PBEsol run on IrSi in Pnma, randomly distributed Si_Ir substitutional defects, 12.0 per 100 lattice sites, or 24% of the Ir sites (remark: a cell changed shape, which a film might not allow) finished: typical distance from Ir to the nearest Ir = 2.84 Å, typical distance from Ir to the nearest Si = 2.37 Å, typical distance from Si to the nearest Si = 2.49 Å